DFT results

pristine Ru(10-10), MoCl5 adsorbed on a full inhibitor layer of (dimethylamino)trimethylsilane (bound by SiMe3(NMe2) → SiC5H14N* + ½ H2; 2.2 per nm²), less one molecule per cell,, 0.92 nm² cell
functional: r2SCAN+rVV10
remark: r2SCAN+rVV10's magnetism here may be an artefact; the inhibitors move aside, over an unknown barrier
shortest Mo–Ru distance between the molecule and the surface (Mo in the molecule, Ru in the surface): 2.65 Å
vertical position of the precursor's Mo atom relative to the topmost non-hydrogen atom of the unperturbed layer, positive above: -3.1 Å
adsorbate net charge from Bader analysis: -1.23 e